Ru in place of one N atom in the top plane of the N-terminated ε-TaN(10-11) surface by rev-vdW-DF2 (remark: this method missed its lab check on pure metals) => substitution energy (Ru taken from solid Ru, N returned to gaseous NH3 minus 3/2 H2) 2.37 eV, segregation energy (from the like site 4.8 Å deep, negative if this site is favored) -4.58 eV